DFT results

## a-InGaZnO₄ at a low density of 5.24 g/cm³, Ga atom (bonded to 4 O; 3.63 Å from the defect) at interstitial H (charge -1; as H on metal; nearest metals Ga at 1.6 Å, Zn at 3.1 Å, Zn at 3.2 Å, Ga at 3.2 Å and Zn at 3.3 Å)
r2SCAN results
remark: not checked against measurements; a learned potential made the glass; usually not the lowest form at this charge; without the cell's charged background, about 0.2 eV higher per unit of positive charge; with the core hole its sign may differ
initial-state Ga 1s core-level binding energy shift relative to the Ga average in the defect-free film: 0.14 eV
change in the atom's initial-state Ga 1s binding energy on introducing the defect: -0.05 eV